Formula  Case  Theory  Remark  Result
a-SiO<sub>2</sub> with a surface OH coverage of 4.1 per nm²  reaction O-H* + AlEt3 → O-AlEt2* + C2H6 (AlEt3 = triethylaluminium) at a full inhibitor layer of (dimethylamino)trimethylsilane (bound by SiMe3(NMe2) + H* → SiC3H9* + C2H7N; 2.8 per nm²), less one molecule per cell,, surface cell area 1.45 nm², p = 10 Pa  transition-state theory on optB88-vdW//r2SCAN+rVV10  not checked against measurements; one patch of a glass that a learned potential made; the slab has a lower form; with estimated vibrations  Arrhenius activation energy referenced to the adsorbed state at 250 °C 0.67 eV; common logarithm of the forward reaction rate coefficient (per second, from the adsorbed state) at 250 °C 6.6; log10(k_−1/s⁻¹) for the reverse step at 250 °C -11.7; E<sub>A</sub> (Arrhenius) for volatile product desorption at 250 °C 0.32 eV; log10(k<sub>des</sub>/s⁻¹) of the gaseous product at 250 °C 11.5; log10 γ (γ = reaction probability per collision) at 250 °C -1.7
W (110), bare  reaction Ru(dmbd)(CO)3 → C9H9O3Ru* + H* (by C-H scission; Ru(dmbd)(CO)3 = tricarbonyl(2,3-dimethylbutadiene)ruthenium), surface cell area 1.13 nm², p = 10 Pa  transition-state theory on rev-vdW-DF2//r2SCAN+rVV10  this method missed its lab check on sticking probabilities; with estimated vibrations  Arrhenius activation energy referenced to the adsorbed state at 250 °C 0.84 eV; common logarithm of the forward reaction rate coefficient (per second, from the adsorbed state) at 250 °C 4.9; log10(k_−1/s⁻¹) for the reverse step at 250 °C 3.6; log10 γ (γ = reaction probability per collision) at 250 °C 0.0
amorphous Al2O3 with 7.2 OH per nm²  reaction [C6H5S]* + MoCl5 → Cl* + [C6H5S]MoCl4 at a full inhibitor layer of benzenethiol (bound by PhSH + OH* → C6H5S* + H2O; 2.7 per nm²), less one molecule per cell,, 1.11 nm² cell, gas at 10 Pa  transition-state theory on HSE06-D3(BJ)//r2SCAN+rVV10  not checked against measurements; an unconfirmed saddle; one patch of a glass that a learned potential made; the slab has a lower form; with estimated vibrations  Arrhenius activation energy referenced to the adsorbed state at 400 °C 0.77 eV; common logarithm of the forward reaction rate coefficient (per second, from the adsorbed state) at 400 °C 7.5; log10(k_−1/s⁻¹) for the reverse step at 400 °C 8.4; log10 γ (γ = reaction probability per collision) at 400 °C 0.0
Ru (0001), bare  reaction Ru(EtCp)(dmpd) → C14H19Ru* + H* (by C-H scission; Ru(EtCp)(dmpd) = (2,4-dimethylpentadienyl)(ethylcyclopentadienyl)ruthenium) at a full inhibitor layer of (dimethylamino)trimethylsilane (bound by SiMe3(NMe2) → SiC5H14N* + ½ H2; 1.9 per nm²), surface cell area 1.57 nm², p = 10 Pa  transition-state theory on optB88-vdW//r2SCAN+rVV10  not checked against measurements; the inhibitors move aside, over an unknown barrier; with estimated vibrations  Arrhenius activation energy referenced to the adsorbed state at 250 °C 0.97 eV; common logarithm of the forward reaction rate coefficient (per second, from the adsorbed state) at 250 °C 4.6; log10(k_−1/s⁻¹) for the reverse step at 250 °C 1.2; log10 γ (γ = reaction probability per collision) at 250 °C -7.3
Co (0001), bare  reaction Hf(NMe2)4 → Hf(NMe2)3* + NMe2* (Hf(NMe2)4 = tetrakis(dimethylamido)hafnium) at a full inhibitor layer of butanethiol (bound by BuSH → C4H9S* + ½ H2; 6.1 per nm²), surface cell area 1.47 nm², p = 10 Pa  transition-state theory on r2SCAN+rVV10  not checked against measurements; a structure isn't fully relaxed; a surface atom is drawn up, over an unknown barrier; an inhibitor lifts off the surface, over an unknown barrier; from a constrained structure, not a true saddle; includes a rearrangement of the surface; the inhibitors move aside, over an unknown barrier; with estimated vibrations  Arrhenius activation energy referenced to the adsorbed state at 250 °C 4.46 eV; log10 of the prefactor of the reaction from the adsorbed state in s⁻¹ at 250 °C 9.9; common logarithm of the forward reaction rate coefficient (per second, from the adsorbed state) at 250 °C -33.1; log10 γ (γ = reaction probability per collision) at 250 °C -48.3
TiN(100) (clean surface)  reaction HexSH → C6H13S* + H* (by S-H scission, on the surface's metal atoms; HexSH = hexanethiol), surface cell area 1.16 nm², p = 10 Pa  transition-state theory on r2SCAN+rVV10  this method missed its lab check on sticking probabilities; a structure isn't fully relaxed; crowded by its periodic images; with estimated vibrations  Arrhenius activation energy referenced to the adsorbed state at 250 °C 0.47 eV; log10 of the prefactor of the reaction from the adsorbed state in s⁻¹ at 250 °C 12.8; common logarithm of the forward reaction rate coefficient (per second, from the adsorbed state) at 250 °C 8.2; log10(k_−1/s⁻¹) for the reverse step at 250 °C 4.1; log10 γ (γ = reaction probability per collision) at 250 °C 0.0
Cu (111), bare  reaction Ru(EtCp)2 → C14H17Ru* + H* (by C-H scission; Ru(EtCp)2 = bis(ethylcyclopentadienyl)ruthenium) at a full inhibitor layer of methanethiol (bound by MeSH → CH3S* + ½ H2; 6.1 per nm²), surface cell area 1.48 nm², p = 10 Pa  transition-state theory on optB88-vdW//r2SCAN+rVV10  not checked against measurements; an unconfirmed saddle; with estimated vibrations  Arrhenius activation energy referenced to the adsorbed state at 250 °C 1.96 eV; common logarithm of the forward reaction rate coefficient (per second, from the adsorbed state) at 250 °C -5.0; log10 γ (γ = reaction probability per collision) at 250 °C -15.0
amorphous Si3N4 with 4.3 NH2 and 4.3 NH per nm²  reaction [C4H10O3Si]H* + HfCp(NMe2)3 → [C4H10O3Si]Hf(C5H5)(NMe2)2* + HNMe2 (HfCp(NMe2)3 = (cyclopentadienyl)tris(dimethylamido)hafnium) at a full inhibitor layer of butyltrihydroxysilane (bound by Si(nBu)(OH)3 + NH2* → SiC4H11O3* + NH3; 3.4 per nm²), 1.16 nm² cell, gas at 10 Pa  transition-state theory on r2SCAN+rVV10  not checked against measurements; an unconfirmed saddle; its edge-sharing tetrahedra may be unusually reactive; one patch of a glass that a learned potential made; the slab has a lower form; with estimated vibrations  Arrhenius activation energy referenced to the adsorbed state at 250 °C 0.62 eV; log10 of the prefactor of the reaction from the adsorbed state in s⁻¹ at 250 °C 9.0; common logarithm of the forward reaction rate coefficient (per second, from the adsorbed state) at 250 °C 3.0; log10(k_−1/s⁻¹) for the reverse step at 250 °C 8.8; log10 γ (γ = reaction probability per collision) at 250 °C -10.2